At the PW91 level, rhombohedral ordered Al$_{0.5}$In$_{0.5}$ScO$_{3}$ [R3, rhombohedral] shows an E$_{f}$ of -3.05 eV atom⁻¹.

At the PET-OMAD-S (machine-learned potential) level, orthorhombic WTaCN [Pmm2, orthorhombic] shows an E$_{f}$ of -0.63 eV atom⁻¹.

According to PBE, HfTiS2Se2 [Pm] (remark: doubtful: it includes the strain energy of another functional's geometry) has an E$_{f}$ of -1.30 eV atom⁻¹.

At the r2SCAN level, a 2D form of SnMgGe$_{2}$O$_{4}$ shows an E$_{f}$ of -1.48 eV atom⁻¹.